DFT results

Within r2SCAN+rVV10, AuSbTe3 (P21/m) is found to have an electronic density of states at the Fermi level N(E_F) of 0.56 per eV per atom.
MoZn2YO6 (Pca21) was studied in DFT (r2SCAN), where its electronic density of states at the Fermi level N(E_F) equals 0.11 per eV per atom.